First-principles data

Formula, Symmetry, Case, Method, Remark, Result
CrGe2F6, P-1, -, BEEF-vdW, -, V/N 19 Å³ per atom
tetragonal La₂TiIr₃Si₄, P4̄m2, "Hᵢ⁰, cell size N_atoms = 30", r2SCAN, -, maximum change in position of a host atom 0.167 angstrom
hexagonal Nb₄GaC₃, P6₃/mmc, "Hf_Nb (3-fold site), dopant: Hf, 4.17%", vdW-DF-C09, -, density of states within about 0.4 eV of the Fermi energy 0.276 states/eV per atom
orthorhombic AgSn₄, Ccce, -, LDA (VWN), -, calculated bandgap energy 0.0 eV
hexagonal ZnMoN₂, P6₃mc, "(112̄0) surface plane, slab thickness = 5.8 Å", PBEsol, -, density of states within about 0.2 eV of the Fermi energy 0.437 states/eV per atom
monoclinic BiSbO₃, P2₁, -, PBEsol, -, ρ 7.966 g/cm³; mean distance to the closest neighbouring atom 2.089 angstrom; lattice parameter a 5.691 angstrom; cell parameter along the b axis 8.135 angstrom; unit-cell parameter c 7.387 angstrom; lattice angle β of the conventional cell 112.6 °
bcc strontium, -, "(111) surface plane, slab thickness = 10.8 Å", PBEsol+D3(BJ), -, density of states within about 0.2 eV of the Fermi energy 1.478 states/eV per atom
Cd2Sn2AsSb3, C2, "Al substituting for Cd, 1 in 8", HSE06, doubtful, substitution energy 0.3 eV
tetragonal Y₂ZrPd₉, P4/mmm, "Pt_Pd (site 4 of 4), 1 out of 18", PBEsol, -, substitution energy -0.3 eV
tetragonal Ga₂SiS, I4̄2d, -, PBEsol+D3(BJ), doubtful: it includes the strain energy of another functional's geometry, E_f -0.3 eV atom⁻¹
orthorhombic La₂Cu₂O₅, Pbam, "Hf_Cu, 1 out of 8", PET-MAD-S 1.6 (machine-learned potential), -, substitution energy -6.4 eV
trigonal disilicon tritelluride, P3̄1m, -, LAK, -, density of states within about 0.4 eV of the Fermi energy 0.284 states/eV per atom